r2SCAN+rVV10 predicts that the Cr₃Ru (110) surface (P4/mmm, no. 123) (6.0-Å-thick slab) (remark: doubtful: the run may have ended in a false, metastable or unconverged electronic or spin state) has a density of states within about 0.2 eV of the Fermi level of 1.047 states/eV per atom, a spin polarisation near the Fermi level of 64.63 % and a largest spin moment on one atom of 3.696 μB.

r²SCAN predicts that neutral antisite vanadium on the Rh sublattice in Hf₂V₃Rh (R3̄m, no. 166) (supercell size: 24 atoms) has a mean outward shift of the defect site's first shell of neighbours of -0.026 Å and a largest shift of a host atom of 0.027 Å.

LDA predicts that the CuSn₂GaO₄ (100) surface (C2/m, no. 12) (5.6-Å-thick slab) (remark: doubtful: it includes the strain energy of another functional's geometry) has a surface energy of 0.66 J/m².

PBEsol+SOC gives a Cr-on-In substitution (site 1 of 2) in epsilon-indium(II) selenide (dopant: Cr, 25%) (remark: doubtful: the moment doesn't fit the electron count, so bands are partly filled on this k-mesh) a net spin moment of the cell of 3.243 μB, a largest spin moment on one atom of 3.139 μB and a largest orbital moment on one atom, in size of 0.013 μB.

HSE06 predicts that Ti₂Bi (I4/mmm, no. 139) has a density of states within about 0.4 eV of the Fermi level of 0.735 states/eV per atom.

HSE06 predicts that Cd₃Hg₃S₂Se₄ (P1, no. 1) (remark: doubtful: it includes the strain energy of another functional's geometry) has an energy of mixing from Cd3SSe2 and Hg3SSe2 in the Cc structure of -1.135 meV/atom.

r²SCAN predicts that the Ba₂Cu₄Zn₅ (001) surface (C2/m, no. 12) (12.4-Å-thick slab) has a calculated band gap of 0.00 eV.

WC predicts that a neutral Pd vacancy in BaIr2PdGa4 (R-3m) (32-atom cell, from the pure elements) (remark: doubtful: it includes the strain energy of another functional's geometry) has a formation energy of 1.01 eV.

r2SCAN+D3(BJ) predicts that a neutral S vacancy (site 1 of 3) in a sheet of ordered PtS₁.₅Se₀.₅ (supercell size: 36 atoms) (remark: doubtful) has an ionization energy of 5.81 eV.

EV93 predicts that Zr₂Ni₂Ag (P4/mbm, no. 127) has a density of states within about 0.2 eV of the Fermi level of 0.796 states/eV per atom.

HSE06 gives a neutral Zr vacancy in ZrTi₂O₆ (C2, no. 5) (36-atom supercell, referenced to the pure elements) (remark: doubtful: it includes the strain energy of another functional's geometry) a formation energy of 16.42 eV.

PBEsol predicts that an Al-on-Ni substitution in NbIrNiZn (I4̄m2, no. 119) (1 in every 8 substituted) has a density of states within about 0.4 eV of the Fermi level of 0.565 states/eV per atom.

HISS gives Cd₄MnS₄Se (I4̄, no. 82) a calculated band gap of 2.34 eV.

r2SCAN+D3(BJ) gives ZrSe₂Cl₂ (C2/m, no. 12) (remark: doubtful) a hole mass (harmonic mean over directions) of 1.082 m_e.

r²SCAN predicts that a neutral Pd vacancy (next to 4 Ge, 4 Ni, 4 Pd and 1 Si) in ordered PdNiGe₀.₅Si₀.₅ (P4mm, no. 99) (supercell size: 24 atoms) has a mean outward shift of the defect site's first shell of neighbours of -0.021 Å and a largest shift of a host atom of 0.037 Å.

PBEsol predicts that W₂CoPt (I4/mmm, no. 139) has a lowest optical phonon at the zone centre (negative if imaginary) of 127.7 cm⁻¹.

OFR2 gives neutral antisite Ni on the Si sublattice (9-fold site) in MoNi₂Si₃ (Pmc2₁, no. 26) (24-atom supercell, referenced to the pure elements) (remark: doubtful: it includes the strain energy of another functional's geometry) a formation energy of 2.36 eV.

r²SCAN predicts that a neutral Fe vacancy in SrRuFeGe2 (I-4m2) (25-atom cell, from the pure elements) has a formation energy of 0.74 eV.

r2SCAN+rVV10 predicts that a neutral F vacancy in AcCN₂F (P2₁/m, no. 11) (40-atom supercell, referenced to the pure elements) has a formation energy of 6.66 eV.

optB86b-vdW predicts that an In-on-Sn substitution (site 2 of 3) in ZrMn₆Sn₆ (P6/mmm, no. 191) (1 in every 18 substituted) has a density of states within about 0.4 eV of the Fermi level of 0.596 states/eV per atom, a spin polarisation near the Fermi level of 0.46 %, a net spin moment of the cell of 37.58 μB and a largest spin moment on one atom of 2.223 μB.

vdW-DF-cx predicts that a neutral S vacancy in Cs4SSe (R-3m) (24-atom cell, from the pure elements) (remark: doubtful: it includes the strain energy of another functional's geometry) has a formation energy of 5.15 eV.

HSE06 gives the U₂SbN₂ (112̄0) surface (P3̄m1, no. 164) (3.8-Å-thick slab) a magnetic moment of 0.60 μB per atom.

HISS gives the Rh₄Co₅ (110) surface (I4/mmm, no. 139) (10.8-Å-thick slab) a calculated band gap of 0.00 eV.

r²SCAN gives a neutral Hf vacancy in ScHf₆N₈ (Fm3̄m, no. 225) (30-atom supercell, referenced to the pure elements) a formation energy of 5.11 eV.

PBEsol predicts that a neutral Se vacancy (site 5 of 5) in Cu₂CdIn₂Se₅ (P1, no. 1) (supercell size: 30 atoms) has a calculated gap between filled and empty levels of 0.189 eV.

r²SCAN gives Nb2RhAl3 (P63/mmc) a bulk modulus of 175 GPa.

HSE06 gives Ba₂Ag (I4/mmm, no. 139) a calculated band gap of 0.00 eV.

PBEsol gives FeAuSb4 (P2/m) a bulk modulus of 97 GPa.

HISS+SOC gives a Pb-on-Al substitution in HfTi₂Al₄ (I4/mmm, no. 139) (1 in every 16 substituted) a density of states within about 0.4 eV of the Fermi level of 0.427 states/eV per atom.

SevenNet-0 (machine-learned potential) gives a neutral S vacancy (next to 2 Pd and 1 S) in PtPdS4 (P21/c) (24-atom cell, from the pure elements) (remark: doubtful: it includes the strain energy of another functional's geometry) a formation energy of 1.02 eV.

r2SCAN+rVV10 gives the (11-20) surface of YScCSe (R3m) (5.4 Å film) an electron affinity of 2.84 eV.

r2SCAN+SOC gives the (100) surface of Au3InSb2 (I4/mmm) (7.9 Å film) (remark: doubtful) a density of states within about 0.2 eV of the Fermi level of 0.521 states/eV per atom.